DFT results

With LAK on r2SCAN geometries, we obtain for a Zn atom (bonded to 4 O; 3.53 Å from the defect) at interstitial H (charge -1; as H on metal; nearest metals Ga at 1.6 Å, Ga at 2.0 Å, In at 2.6 Å, Zn at 3.5 Å and Zn at 3.5 Å) in amorphous InGaZnO4 (cooled at 270 K/ps) (remark: such values missed their lab check; a learned potential made the glass; usually not the lowest form at this charge) a QCC C_Q for Zn-67 of -21.2 MHz.

With r2SCAN, we obtain for a Zn atom (bonded to 4 O; 3.20 Å from the defect) at interstitial H (charge -1; as H on metal; nearest metals Zn at 1.6 Å, Zn at 1.8 Å, Zn at 2.8 Å, Zn at 3.2 Å and Ga at 3.3 Å) in amorphous Ga-Zn-O with Ga:Zn = 1:2 (remark: such values missed their lab check; a learned potential made the glass; usually not the lowest form at this charge; includes a lasting rearrangement of the glass) a QCC C_Q for Zn-67 of -16.8 MHz and a quadrupolar asymmetry parameter η_Q of 0.32.

With LAK on r2SCAN geometries, we obtain for a Zn atom (neighbours O at 1.87, 1.91, 1.99 and 2.15 Å; nearest metal Ga at 3.10 Å; 1.85 Å from the defect) at an O vacancy (charge +2; the missing O was bonded to 1 In, 1 Ga and 2 Zn; nearest metals Zn at 1.9 Å, Ga at 2.0 Å, In at 2.0 Å, Zn at 2.7 Å and Zn at 3.7 Å) in amorphous In-Ga-Zn oxide (In:Ga:Zn = 2:1:1) (remark: such values missed their lab check; a learned potential made the glass; includes a lasting rearrangement of the glass; the sign means little, as η is near 1) a QCC C_Q for Zn-67 of -24.2 MHz and a quadrupolar asymmetry parameter η_Q of 0.90.

With r2SCAN, we obtain for a Zn atom (bonded to 4 O; 3.37 Å from the defect) at an O vacancy holding one H (charge +1; as H on metal; the missing O was bonded to 1 Ga and 3 Zn; nearest metals Ga at 1.7 Å, Zn at 1.9 Å, Zn at 2.5 Å, Zn at 2.6 Å and Zn at 3.2 Å) in amorphous multicomponent oxide with In, Ga and Zn cations in a mole ratio of 1:1:4 (remark: such values missed their lab check; a learned potential made the glass; includes a lasting rearrangement of the glass; the sign means little, as η is near 1) a QCC C_Q for Zn-67 of -15.6 MHz and a quadrupolar asymmetry parameter η_Q of 0.93.

With r2SCAN, we obtain for a Zn atom (bonded to 4 O at 1.95 to 1.99 Å) in amorphous multicomponent oxide with In, Ga and Zn cations in a mole ratio of 1:1:2 (pristine, quenched model 2) (remark: such values missed their lab check; a learned potential made the glass) a QCC C_Q for Zn-67 of -13.3 MHz and a quadrupolar asymmetry parameter η_Q of 0.34.

With LAK on r2SCAN geometries, we obtain for a Zn atom (bonded to 4 O; 3.79 Å from the defect) at interstitial H (charge -1; as a hydroxyl; nearest metals Zn at 2.2 Å, Zn at 2.3 Å, In at 2.5 Å, In at 2.6 Å and In at 2.6 Å) in amorphous In-Zn-O with In:Zn = 1:3 (remark: such values missed their lab check; a learned potential made the glass; it may ionize in a larger cell; metals trap two of the electrons, and in HSE06 such forms are almost never as stable as charge +1; includes a lasting rearrangement of the glass) a QCC C_Q for Zn-67 of 22.6 MHz.